Computed values

Formula  Space group  System  Functional  Result
Cd2Th  P6/mmm, hexagonal  (10-11) surface, 8.0 Å slab  HSE06 hybrid DFT  electronic DOS in a window of about ±0.2 eV centered on the Fermi energy 0.640 states/eV per atom
Cu2V  P6/mmm, hexagonal  (11-20) surface, 8.3 Å slab  HSE06 hybrid DFT  electronic DOS in a window of about ±0.2 eV centered on the Fermi energy 0.626 states/eV per atom
AlIr2Mo  P4/mmm, tetragonal  -  HSE06 hybrid DFT  electronic DOS in a window of about ±0.2 eV centered on the Fermi energy 0.193 states/eV per atom; average Fermi velocity 10.06 10⁵ m/s
SrPtAs  -  (11-20) film, about 11 Å thick (on the ordered crystal's own axes), with Ba for the outermost Sr  HISS+SOC  electronic DOS in a window of about ±0.2 eV centered on the Fermi energy 0.292 states/eV per atom